Computed values

[transition-state theory on optB88-vdW//r²SCAN+rVV10] clean W(110), dichlorobis(cyclopentadienyl)hafnium adsorbed on a full inhibitor layer of butanethiol (bound by BuSH → C4H9* + S* + ½ H2; 2.7 per nm²), less one molecule per cell,, surface cell area 1.48 nm², p = 10 Pa (remark: not checked against measurements; the inhibitors move aside, over an unknown barrier; with estimated vibrations): log10 of the equilibrium fractional coverage of the molecular (non-dissociated) precursor state at 250 °C, ignoring its reactions = -3.2